Simulation summary

[HSE06@PBE] AlB5N6 (P3m1, trigonal), +2% uniaxial strain along [1-100]: calculated energy gap = 4.83 eV
[DFT-PBE] PdAg3Co2Sn2 intermetallic (Pm, monoclinic): calculated energy gap = 0.00 eV
[GFN1-xTB (tight binding)] W2Mo2S7Se (Pm, monoclinic), -1.5% biaxial strain in the (001) plane (remark: doubtful: it relaxed to a cell whose proportions differ from the given one's by over 8%): calculated energy gap = 1.48 eV
[optB88-vdW] BTaC2 (P63mc, hexagonal), on the lattice of BVC2: calculated energy gap = 0.00 eV
[rev-vdW-DF2] MgGeO2 (P4mm): calculated energy gap = 1.50 eV
[PBE+D3] Al2NP (R3m), -3% uniaxial strain along [1-100], other dimensions held: calculated energy gap = 0.00 eV
[HSE06@PBE] lithium tantalum niobium oxide (Li2TaNbO6) (R3, rhombohedral), +2.25% biaxial strain in the (11-20) plane: calculated energy gap = 5.30 eV
[GW (G₀W₀@PBE)] diamond (carbon), +4.5% uniaxial strain along [001], other dimensions held: calculated energy gap = 4.86 eV; vs experimental value: unstrained C (diamond, Fd-3m): band gap 5.33 eV (298 K)
[r2SCAN+rVV10+SOC] Sc3InGa2N6 (P3m1), -3.6% biaxial strain in the (0001) plane, other dimensions held: calculated energy gap = 1.23 eV
[PBE0@PBE] CdZn3SSe3 (R3m, rhombohedral): calculated energy gap = 2.82 eV
[DFT-PBEsol] tantalum vanadium nitride (TaVN2) (P-6m2, hexagonal), -2% biaxial strain in the (0001) plane: calculated energy gap = 0.00 eV
[PBE0@PBE] Ge2CO2 (I-4m2, tetragonal), +1% biaxial strain in the (001) plane, other dimensions held: calculated energy gap = 3.41 eV
[optB86b-vdW] rubidium hydroxide (Cmcm, orthorhombic), +4.5% shear strain between [010] and [001]: calculated energy gap = 3.19 eV
[DFT-PBE] platinum nickel germanide (PtNiGe2) (Pmc21, orthorhombic): calculated energy gap = 0.00 eV
[DFT-PBE] zirconium platinum silicide (ZrPtSi2) (Pmc21, orthorhombic), -2% uniaxial strain along [010]: calculated energy gap = 0.00 eV
[GW (G₀W₀@PBE)] indium gallium yttrium nitride (In2GaYN4) (Pm, monoclinic): calculated energy gap = 1.16 eV